First-principles data

crystal, case, method, remark, "core-level Cu 2p3/2 binding energy (from the Fermi level, calibrated to one measured line) [eV]", core-level Cu 2p3/2 binding-energy shift (relative to the substrate's own line) [eV]
clean Cu(111), "surface Cu atom (bonded to 9 Cu, and to Sb of the adsorbate; level with the adsorbate-free surface's top heavy atom; one of 3 alike) beside reacted SbCl3 (split into Sb (on Cu) and 3 × Cl (on Cu)), coverage = 1.14/nm2", RPBE ΔSCF on r2SCAN+rVV10 geometries, "its lab check passed, but had no case like this; other products may be lower", 932.90, 0.09